DFT results

formula & symmetry & functional & result & observed \\
\hline
Re₂Os₅B₄ & #160 & DFT (PBE) & density 17.79 g/cm³; energy above competing phases 52 meV/atom; cohesive energy 7.71 eV/atom; states at Fermi level 0.43 per eV per atom & - \\
EuTiO₃Br & #12 & r2SCAN meta-GGA & density 5.57 g/cm³; energy above competing phases 1 meV/atom; cohesive energy 5.80 eV/atom & - \\
BaICl & Pnma & r²SCAN+rVV10 & density 4.84 g/cm³; energy above competing phases -54 meV/atom; cohesive energy 4.28 eV/atom & BaICl (Pnma): density 4.6 g/cm³ (Eu-doped) \\
HgHfF₆ & #174 & r2SCAN meta-GGA & density 7.88 g/cm³; energy above competing phases 35 meV/atom; cohesive energy 4.63 eV/atom & - \\
LaNi₄Pd & #65 & DFT (PBE) & density 8.70 g/cm³; energy above competing phases 9 meV/atom; cohesive energy 4.85 eV/atom; states at Fermi level 0.98 per eV per atom & - \\
Hf3Zr2RuSn3 & P63/mcm & r2SCAN meta-GGA & density 10.22 g/cm³; cohesive energy 5.69 eV/atom; states at Fermi level 0.659 per eV per atom & - \\
K₂Ti₅O₈N₂ & #12 & r2SCAN meta-GGA & density 3.73 g/cm³; energy above competing phases 32 meV/atom; cohesive energy 6.14 eV/atom & - \\
RbNiCl3 & Pm-3m & r2SCAN meta-GGA & density 3.66 g/cm³; energy above competing phases 53 meV/atom; cohesive energy 3.39 eV/atom & - \\
Co2SiO4 & Fd-3m & r²SCAN+U+rVV10 & density 5.19 g/cm³; energy above competing phases 13 meV/atom & density 5.173 g/cm³ (γ (spinel), 296 K, X-ray diffraction) \\
Ti₂SbP & #194 & r2SCAN meta-GGA & density 5.72 g/cm³; energy above competing phases -62 meV/atom; cohesive energy 4.84 eV/atom; states at Fermi level 0.35 per eV per atom & - \\
Ca₆Ti₆GeF₄₀ & #1 & r²SCAN+U & density 2.63 g/cm³; energy above competing phases 4 meV/atom & - \\
Ba3P14 & C2/m & r²SCAN+rVV10 & density 3.04 g/cm³; cohesive energy 3.83 eV/atom & - \\
Sr₂TiGeO₆ & #225 & r2SCAN meta-GGA & density 5.69 g/cm³; energy above competing phases 9 meV/atom; cohesive energy 5.90 eV/atom & - \\
TlScO₂ & #59 & r2SCAN meta-GGA & density 6.99 g/cm³; cohesive energy 5.57 eV/atom & - \\
BaSnAs & #129 & r2SCAN meta-GGA & density 5.33 g/cm³; energy above competing phases 47 meV/atom; cohesive energy 3.61 eV/atom; states at Fermi level 0.37 per eV per atom & - \\
KZn₄Sb₃ & #123 & r2SCAN meta-GGA & density 5.24 g/cm³; energy above competing phases 21 meV/atom; cohesive energy 2.01 eV/atom; states at Fermi level 0.12 per eV per atom & - \\